compound & symmetry & functional & isotropic Migdal–Eliashberg critical temperature [K] & measured \\
\hline
strontium gold gallium silicide SrAu$_2$GaSi & P4/nmm & isotropic Eliashberg theory in PBEsol & 1.2 & - \\
lithium indium boride Li$_5$InB$_4$ & P2/m & isotropic Eliashberg theory in PBEsol & 1.5 & - \\
copper titanium selenide Cu$_3$TiSe$_4$ & P$\bar{4}$3m & isotropic Eliashberg theory in PBEsol & 0.8 & - \\
calcium rhodium germanide CaRhGe$_2$ & Cmcm & isotropic Eliashberg theory in PBEsol & 3.9 & - \\
LiCaAuSn & F-43m & isotropic Eliashberg theory in PBEsol & 0.0 & - \\
lithium zirconium phosphide Li$_3$ZrP$_2$ & P$\bar{3}$m1 & isotropic Eliashberg theory in PBEsol & 1.1 & - \\
Zr-Be compound Zr$_2$Be & I4/mcm & isotropic Eliashberg theory in PBEsol & 8.3 & - \\
YAu2Cd & Fm-3m & isotropic Eliashberg theory in PBEsol & 1.9 & - \\
Hf3NbC4 & Pm-3m & isotropic Eliashberg theory in PBEsol & 0.5 & - \\
ThAu2Al2 & P4/nmm & isotropic Eliashberg theory in PBEsol & 0.0 & - \\
tantalum ruthenium boride TaRu$_3$B & Pm$\bar{3}$m & isotropic Eliashberg theory in PBEsol & 0.0 & - \\
Nb-Re-Os compound Nb$_3$ReOs$_2$ & P$\bar{3}$m1 & isotropic Eliashberg theory in PBEsol & 15.5 & - \\
LiZnGa & P-6m2 & isotropic Eliashberg theory in PBEsol & 0.9 & - \\
strontium palladium germanide SrPdGe$_3$ & I4mm & isotropic Eliashberg theory in PBEsol & 0.5 & superconducting temperature 1.5 K (BaNiSn3 type, polycrystal, resistivity) \\
rhodium cadmium antimonide RhCdSb & F$\bar{4}$3m & isotropic Eliashberg theory in PBEsol & 2.4 & - \\
lithium silver germanide LiAg$_2$Ge & Fm$\bar{3}$m & isotropic Eliashberg theory in PBEsol & 0.3 & - \\